Computed values

1. K2AgC2N2 (I4/mmm, no. 139): r²SCAN volume per atom 24.1 Å^3/atom
2. Re3BC (P-3m1): r²SCAN incompressibility 401 GPa
3. ZnMn3C (Pm-3m, no. 221): r²SCAN absolute DOS spin polarization at EF 13 %
4. NiLa2CaO6 (P21/c, no. 14): the learned potential PET-OMATPES, at its own relaxed structure and not DFT's MLIP-relaxed volume 12.80 Å^3/atom, MLIP formation energy (MLIP-relaxed structures) -2.811 eV/atom, formation energy with respect to competing phases, with relaxations and energies from the same ML interatomic potential 23 meV per atom
5. potassium beryllium phosphate (R3, no. 146): r²SCAN net spin moment 0.00 μB/atom
6. GaBiO3 (P4mm, no. 99): r2SCAN+rVV10 E_f -1.74 eV/atom
7. Cs3Co2F9 (P1): r2SCAN+U (remark: the magnetic order is undecided) max. atomic moment 3.06 μ_B, spontaneous magnetization 0.36 T, energy gain of the FM state over the most stable alternative spin configuration 0.0 meV per magnetic atom
8. PbB2O3F2 (Iba2, no. 45): r2SCAN+rVV10 volume per atom 10.5 Å^3/atom
9. BiRhNi (Pnma, no. 62): r²SCAN E_f 0.14 eV/atom
10. TaTiScB6 (P-6m2, no. 187): GGA-PBE E_f -0.95 eV/atom
11. CuPtPd (I4mm, no. 107): r²SCAN G 60.3 GPa, Young's modulus (Y) 165 GPa
12. BaPS3 (P21/c): r²SCAN incompressibility 26 GPa
13. zirconium(IV) selenide (P-3m1, no. 164): HSE06+D3 net spin moment 0.00 μB/atom
14. cubic indium zinc sulfide: DD-RSH-CAM with spin-orbit coupling calculated difference between the lowest direct and fundamental band gaps (E_dir − Eg) in DD-RSH-CAM 0.07 eV
15. MnBaSi2O6 (Pmn21, no. 31): r2SCAN+U calculated band-gap energy 3.16 eV
16. Hg2Si5O12 (P-4, no. 81): GGA-PBE net spin moment 0.00 μB/atom
17. Ni2Sr15Ba3 (R3m, no. 160): r²SCAN net spin moment 0.03 μB/atom
18. ZnMo6WV2 (R-3m, no. 166): GGA-PBE E_f 0.01 eV/atom
19. Co2U3Si7 (Cmmm, no. 65): the Hubbard-I limit (on PBEsol, with multiplets scaled as the lanthanides' are) f-ion valence in the Hubbard-I approximation 4, energy cost of promoting an electron from the occupied bands into the f states within Hubbard-I 0.6 eV
20. Pa2Ti (R-3m): optB86b-vdW net spin moment 0.00 μB/atom
21. VTlCl3 (P63/mmc, no. 194): r2SCANh crystallographic density Dx 4.74 g/cc
22. Sc2LiGeSi (Cmmm, no. 65): GGA-PBE E_f -0.65 eV/atom
23. TlBa2PaO6 (R-3): r²SCAN net spin moment 0.00 μB/atom
24. TiRb2Br4F2 (I4/mmm, no. 139): r2SCAN+rVV10 volume per atom 28.2 Å^3/atom